First-principles data

Formula  Case  Functional  Remark  Quadrupole coupling C_Q of ¹⁷O [MHz]
amorphous InGaZnO4 of low density (4.75 g/cm³)  O atom (bonded to 1 In, 1 Ga and 2 Zn at 1.93 to 2.16 Å), defect-free, quenched sample 5  r2SCAN with semicore states  such values missed their lab check; a learned potential made the glass  -2.72